First-principles data

PBEsol gives a (1 1 0)-oriented cubic RuRhAl₂ surface (space group Fm3̄m) (6.3 Å film) (remark: doubtful) a density of states within about 0.2 eV of the Fermi level of 0.700 states/eV per atom.
r2SCAN gives a (101̄1)-oriented rhombohedral Ir₂Pd₃ surface (space group R3̄m) (7.1 Å film) a mean distance to the nearest neighbour of 2.626 Å, a distance between the film's outermost nuclei of 6.420 Å and a shortest distance between two atoms of 2.556 Å.
PBEsol gives the (110) surface of HfZn2Ga2 (space group Cmcm) (7.6 Å film) (remark: doubtful) a density of states within about 0.2 eV of the Fermi level of 0.346 states/eV per atom.
PBEsol gives the (10-11) surface of MgNi6Ge6 (space group P6/mmm) (3.8 Å film) a surface energy of 1.3 J/m².
HSE12 gives a (112̄0)-oriented hexagonal Sc₂AsTe surface (space group P6₃/mmc) (9.8 Å film) a density of states within about 0.4 eV of the Fermi level of 0.324 states/eV per atom.
PBEsol gives a (1 0 0)-oriented tetragonal MnNi₂Cu surface (space group I4/mmm) (5.4 Å film) a density of states within about 0.2 eV of the Fermi level of 0.799 states/eV per atom, a spin polarisation near the Fermi level of -5.16 % and a largest spin moment on one atom of 3.736 μB.
vdW-DF-cx predicts that orthorhombic CsNaC₂ (space group Pbcm) has a calculated widest gap near the Fermi level of 3.321 eV and a calculated gap between filled and empty levels of 3.321 eV.
HSE06 gives the Sb_As defect in hexagonal Ba₃Ca₃As₂P₄ (space group P6̄2m) (1 in 6) a lattice constant a of 8.111 Å, a lattice constant c of 6.286 Å, a mean distance from the doped site to its nearest neighbour of 2.742 Å and a change in volume per atom of 1.119 %.